DFT results

According to DFT-r2SCAN, HfZrSn2S8 in C222 (remark: doubtful: the cell and its end members may not have kept one structure) has a mixing energy relative to ZrSnS4 and HfSnS4 in the I-4m2 structure of 0.092 meV per atom.